In2Ga2PAs3 (P3m1), +3.6% uniaxial strain along [0001]
functional: vdW-DF3-opt2
lowest zone-center optical phonon frequency (negative if imaginary): 37.57 1/cm

Sc$_2$LaSi$_6$ (#191)
functional: PBEsol
lowest zone-center optical phonon frequency (negative if imaginary): 38.17 1/cm

YNbSe4 (C2/c), +2% biaxial strain in the (010) plane, other dimensions held
functional: r2SCAN
lowest zone-center optical phonon frequency (negative if imaginary): 59.31 1/cm

Zr$_4$N (#65)
functional: MACE-MPA-0 (machine-learned potential)
lowest zone-center optical phonon frequency (negative if imaginary): 31.74 1/cm

AcZn$_2$PN$_4$ (#121), +0.75% equibiaxial strain in (100)
functional: PBEsol
lowest zone-center optical phonon frequency (negative if imaginary): 143.4 1/cm
average high-frequency dielectric constant: 6.779
directionally averaged long-wavelength refractive index: 2.603

Au$_2$SnSb (#166), -1.5% equibiaxial strain in (11$\bar{2}$0)
functional: r2SCAN
lowest zone-center optical phonon frequency (negative if imaginary): 79.27 1/cm

Ru$_2$NiAl$_3$ (#164), +1.5% equibiaxial strain in (0001)
functional: r2SCAN
lowest zone-center optical phonon frequency (negative if imaginary): 186.1 1/cm

YAl$_2$GaN$_4$ (#6)
functional: HSE06
lowest zone-center optical phonon frequency (negative if imaginary): 125.7 1/cm

La$_2$Ge$_2$S (#166)
functional: PBEsol
lowest zone-center optical phonon frequency (negative if imaginary): 96.17 1/cm

NbAu2 (Immm)
functional: PET-MAD-S 1.6 (machine-learned potential)
lowest zone-center optical phonon frequency (negative if imaginary): 96.11 1/cm

TiAgZn (#187)
functional: SevenNet-0 (machine-learned potential)
lowest zone-center optical phonon frequency (negative if imaginary): 37.84 1/cm

Ca$_3$BBiO$_3$ (#194)
functional: r2SCAN
remark: doubtful: two programs disagree under PBEsol
lowest zone-center optical phonon frequency (negative if imaginary): 57.04 1/cm

β-tellurium(VI) oxide, +3% strain applied along the [0001] axis
functional: PBEsol
lowest zone-center optical phonon frequency (negative if imaginary): 189.9 1/cm
lattice thermal conductivity (κ$_{xx}$ + κ$_{yy}$ + κ$_{zz}$)/3 at 300 K: 46.40 W m⁻¹ K⁻¹
in-plane (⊥ c) lattice thermal conductivity at 300 K: 38.87 W m⁻¹ K⁻¹
phonon thermal conductivity along the c-axis at 300 K: 61.48 W m⁻¹ K⁻¹
isotopically pure lattice thermal conductivity κ$_{pure}$ at 300 K, averaged over x, y and z: 47.99 W m⁻¹ K⁻¹

Au$_3$Zn$_2$Al (#65)
functional: HSE06
lowest zone-center optical phonon frequency (negative if imaginary): 12.07 1/cm

BaSrMgTe3 (No. 63)
functional: PET-MAD-S 1.6 (machine-learned potential)
lowest zone-center optical phonon frequency (negative if imaginary): 29.99 1/cm

ordered Si$_{0.5}$Ge$_{0.125}$Sn$_{0.375}$ (#35)
functional: PBEsol
lowest zone-center optical phonon frequency (negative if imaginary): 50.68 1/cm